Computed values

Within HSE, BaBi2Al2O7 (R32) (-1% uniaxial strain along [0001]) is found to have an average transverse strain of 0.171 %.
IrRh6In (P4/mmm) (+3% uniaxial strain along [001]) was studied in r²SCAN, where its average transverse strain equals -0.869 %.
Within r²SCAN, RuB (P-6m2) (-0.8% uniaxial strain along [11-20]) is found to have an average transverse strain of 0.180 %.
Within r²SCAN, 15R-SiC (R3m) (+1.6% uniaxial strain along [1-100]) is found to have an average transverse strain of -0.206 %.
BaAg2As2 (I4/mmm) (-0.8% uniaxial strain along [001]) was studied in r²SCAN, where its average transverse strain equals 0.302 %.
MgIn2 (I4/mmm) (+4.5% uniaxial strain along [110]) was studied in GGA-PBEsol, where its average transverse strain equals -1.783 %.
Within r²SCAN, Mo2N (I41/amd) (+2.4% uniaxial strain along [110]) is found to have an average transverse strain of -0.727 %.
Within r²SCAN, anti-CdI2-type Ti2O (+1% uniaxial strain along [0001]) is found to have an average transverse strain of -0.253 %.